monoclinic CeYBr5 (cerium yttrium bromide) (space group P21/m) / r²SCAN+rVV10 / m* of holes at 7° from the a-axis 3.8 mₑ / b-axis hole effective mass 4.2 mₑ / hole effective mass at 7° from the normal to the ab plane 15 mₑ
monoclinic C12H11NO3 (space group Pc) / r²SCAN+rVV10 / hole effective mass along the a axis 2.0 mₑ / b-axis hole effective mass 7.3 mₑ
Si2TeSe3 (space group Cm) / r²SCAN+rVV10 / hole effective mass m_h* at 17° from [001] 1.1 mₑ / b-axis hole effective mass 1.2 mₑ / hole effective mass at 17° from the normal to the bc plane 3.2 mₑ
Na2TlSbS4 (space group P-421c) / r²SCAN+rVV10 / valence-band hole effective mass within the ab plane 1.3 mₑ / m_h* along c 1.4 mₑ
C14H8Cl4K2O5 (space group C2/c) / r²SCAN+rVV10 / b-axis hole effective mass 5.8 mₑ / hole effective mass at 2° from the normal to the ab plane 39 mₑ
monoclinic Mn2RhI6 (manganese rhodium iodide) (space group C2/m) / r²SCAN+U+rVV10 / b-axis hole effective mass 0.40 mₑ / hole mass 21° off [101] 22 mₑ
rhombohedral Cl1 H2 Pu1 (space group R-3m) / r²SCAN+rVV10 / valence-band hole effective mass within the ab plane 6.4 mₑ
CsHoZnTe3 (space group Cmcm) / r²SCAN+rVV10 / hole effective mass along the a axis 0.18 mₑ / m_h* along c 1.2 mₑ / b-axis hole effective mass 2.5 mₑ